First-principles data

We ran PBEsol on HSE06 geometries on the Hf_In–O_i center in InGaZnO4 (space group P2/m, no. 10) (Ga and Zn ordered in rows, charge +2, spin 1/2, on the In site with 6 O at a mean 2.19 Å, about Cs symmetry, nucleus: O with 1 Zn at 2.00 Å and 3 In at 2.14 to 2.18 Å, 3.95 Å from the atom with the most spin, mean of 2 alike) and found that its isotropic ¹⁷O hyperfine constant A_iso is -1.68 MHz, its ¹⁷O dipolar hyperfine coupling T (A∥ = a_iso + 2T) is -5.10 MHz, its CQ(¹⁷O) is 0.91 MHz and its site spin magnetisation (Voronoi-cell integration) is 0.031 electrons.

We ran r2SCAN-D4//ωB97X-D3(BJ) on gaseous ZrF4 (name: zirconium tetrafluoride) and found that its VIE is 13.85 eV.

When wurtzite-type Ga0.75Sc0.25N with lanthanum substituted on 4.17% of the cation sites (zero stress, single Ga34Sc12La2N48 SQS, homogeneous polarization switching via the nonpolar h-BN-like phase) is calculated with DFT-LDA (remark: the same calculation in r2SCAN+rVV10 missed its lab check; real films switch at far lower fields), the intrinsic coercive field from the maximum slope of the switching path, forward is 23.3 MV/cm and the backward intrinsic coercive field (maximum-slope estimate from the switching path) is 23.3 MV/cm.

We ran rev-vdW-DF2//r2SCAN+rVV10 on the reaction [C4H9O3P]H* + MoO2Cl2 → [C4H9O3P]MoO2Cl* + HCl at a full inhibitor layer of butylphosphonic acid (bound by BuPO3H2 + OH* → PC4H10O3* + H2O; 3.4 per nm²) on OH-terminated a-MoO3 (4.1 OH/nm²) as a model for molybdenum native oxide (surface cell area 1.46 nm²) (remark: not checked against measurements; from a constrained structure, not a true saddle; one patch of a glass that a learned potential made) and found that its ETS relative to the separated reactants is -0.04 eV and its ETS − EIS, with the adsorbed state as initial state (IS) is 0.50 eV.

We ran r2SCAN ΔSCF on r2SCAN+rVV10 geometries on a surface Zr atom (bonded to 6 O, and to O of the adsorbate; 1.8 Å below the adsorbate-free surface's top heavy atom) beside the adsorbed product of the step OH* + MeSO3H → O3SMe* + H2O on (-111)-oriented monoclinic ZrO2 after surface hydroxylation (4.5 × 10¹⁴ OH/cm² in bridging sites) (surface coverage 0.75 nm⁻²) (remark: its lab check passed, but had no case like this; its calibration, in a metal, may not carry over; the product may have lower forms; less sure for a transition metal in a compound) and found that its Zr 3d5/2 XPS binding energy referred to the vacuum level of the surface before adsorption and calibrated to a single measured peak is 186.33 eV.

We ran ωB97M-V//ωB97X-D3(BJ) on the gas-phase reaction Al(CH3CH(CH3)O)(CH3)2 + Si(O)(OSiH3)3 → Al(CH3C(CH3)O)(CH3)2 + Si(OH)(OSiH3)3 (second reactant: a molecular model of a non-bridging oxygen, which is an Si-O radical; surface modeled: silica) (remark: not checked against measurements; the pair has a much lower bound form, so the molecule may stay on the site instead) and found that its ΔH of reaction at 298 K is -121.9 kJ mol⁻¹, its free enthalpy of reaction ΔrG at 100 °C and 1 bar is -121.1 kJ mol⁻¹, its free enthalpy of reaction ΔrG at 200 °C and 1 bar is -121.5 kJ mol⁻¹, its free enthalpy of reaction ΔrG at 300 °C and 1 bar is -122.2 kJ mol⁻¹ and its free enthalpy of reaction ΔrG at 400 °C and 1 bar is -123.1 kJ mol⁻¹.

We ran harmonic transition-state theory on rev-vdW-DF2 on loss of one H atom from adsorbed CH3OH to the surface, forming CH3O* and H*, on Si-terminated NiSi2(111) (remark: this method missed its lab check on barriers) and found that its decadic logarithm of the forward rate coefficient in s⁻¹ at 200 °C is 10.1, its decadic logarithm of the forward rate coefficient in s⁻¹ at 300 °C is 10.5, its decadic logarithm of the forward rate coefficient in s⁻¹ at 400 °C is 10.9, its log10(k_rev/s⁻¹) at 300 °C, per site at unit coverages is 0.1 and its log10 of the reaction probability per incident gas molecule at 300 °C is -1.8.

We ran DFT-LDA on cubic (B1) Al0.67Sc0.33N with 2.08% cation-site Ca and 2.08% anion-site O substitution (fully relaxed, single Al31Sc16CaN47O SQS) (remark: not checked against measurements) and found that its a is 4.194 Å.